1. amorphous InGaZnO4 of low density (5.24 g/cm³), Ga atom (bonded to 4 O; 3.75 Å from the defect) at an O vacancy holding two H (charge 0; as two H on metals; the missing O was bonded to 2 Ga and 1 Zn; nearest metals Ga at 1.9 Å, Zn at 2.1 Å, Ga at 2.2 Å, In at 3.4 Å and Ga at 3.7 Å): HSE06 on r²SCAN geometries (remark: such values missed their lab check; a learned potential made the glass) quadrupole coupling C_Q of ⁷¹Ga -16.6 MHz